[r2SCAN+rVV10 with HSE06 band edges] rhombohedral NaYS2(10-14)/cubic Si(110), coincidence cell 4: barrier height for holes going from NaYS2 to Si = -2.17 eV, barrier height for electrons going from Si to NaYS2 = -0.100 eV
[r2SCAN+rVV10 with HSE06 band edges] Pm-3m Na3OCl(110) on I-42d CuGaTe2(110): barrier height for holes going from Na3OCl to CuGaTe2 = -1.42 eV, barrier height for electrons going from CuGaTe2 to Na3OCl = 1.04 eV
[r2SCAN+rVV10 with HSE06 band edges] Fm-3m PbS(111) on P-3m1 SrZn2P2(0001): barrier height for holes going from PbS to SrZn2P2 = 0.223 eV, barrier height for electrons going from SrZn2P2 to PbS = -0.779 eV
[r2SCAN+rVV10 with HSE06 band edges] orthorhombic K2PtS2(001)/monoclinic MgGeO3(110): barrier height for holes going from K2PtS2 to MgGeO3 = 3.95 eV, barrier height for electrons going from MgGeO3 to K2PtS2 = 1.77 eV